At the harmonic transition-state theory on optB88-vdW//rev-vdW-DF2 level, the reaction Ir(EtCp)(cod)* → Ir(cyclo[C(CHCH3)CHCHCHCH])(cod)* + H* on Ir(111) precovered with 7.4 O per nm² (1.61 nm² cell, cod: 1,5-cyclooctadiene) (remark: the same calculation in rev-vdW-DF2 missed its lab check on clean surfaces' barriers; may be too fast, as any rise to the separated fragments isn't counted) shows a base-10 logarithm of the reaction probability per incident gas molecule at 300 °C, if not blocked by the layer of -1.6.

At the harmonic transition-state theory on optB88-vdW//rev-vdW-DF2 level, CO2 dissociation to CO + O on Mo(110) with 10.7 preadsorbed CO per nm² (1.12 nm² of surface per periodic cell) (remark: the same calculation in rev-vdW-DF2 missed its lab check on clean surfaces' barriers; any barrier to entering the layer is left out; the saddle is mainly another motion than the bond's breaking) shows a base-10 logarithm of the reaction probability per incident gas molecule at 300 °C, if not blocked by the layer of -6.6.

According to harmonic transition-state theory on rev-vdW-DF2, the reaction Ru(PhEt)(chd)* → Ru(cyclo[C(CH2CH2)CHCHCHCHCH])(chd)* + H* on Ru(10-15) (PhEt: ethylbenzene, chd: 1,3-cyclohexadiene) (remark: this method missed its lab check on barriers) has a reactive sticking coefficient at 300 °C (log10) of 0.0.

At the harmonic transition-state theory on optB88-vdW//rev-vdW-DF2 level, the elementary step HCl* → Cl* + H* on N/Rh(111) (N precoverage 6.0 nm⁻²) (1.01 nm² of surface per periodic cell) (remark: the same calculation in rev-vdW-DF2 missed its lab check on clean surfaces' barriers; the layer has a lower arrangement that the search missed; the layer rearranges into a lower form than its reference; any barrier to entering the layer is left out) shows a base-10 logarithm of the reaction probability per incident gas molecule at 300 °C, if not blocked by the layer of 0.0.

According to harmonic transition-state theory on r2SCAN+rVV10//rev-vdW-DF2, the reaction Cu(hfac)(vtms)* → Cu(hfac)* + vtms* on Al-terminated θ-CuAl2(001) precovered with 5.5 CH3 per nm² (1.83 nm² cell, hfac: hexafluoroacetylacetonate, vtms: vinyltrimethylsilane, SiC5H12) (remark: the same calculation in rev-vdW-DF2 missed its lab check on clean surfaces' barriers; the saddle has no imaginary mode on a rigid slab; the surface itself rearranges; the layer rearranges into a higher form than its reference, and a lower one may exist; may be too fast, as any rise to the separated fragments isn't counted; further bonds break past the saddle) has a base-10 logarithm of the reaction probability per incident gas molecule at 300 °C, if not blocked by the layer of 0.0.

At the harmonic transition-state theory on rev-vdW-DF2 level, HI* dissociation into H* and I* on O-precovered, Si-terminated tetragonal MoSi2(112) (14.5 O/nm²) (1.24 nm² of surface per periodic cell) (remark: this method missed its lab check on clean surfaces' barriers; the layer has a lower arrangement that the search missed; the surface itself rearranges; may include a further rebuilding of the surface; any barrier to entering the layer is left out) shows a base-10 logarithm of the reaction probability per incident gas molecule at 300 °C, if not blocked by the layer of 0.0.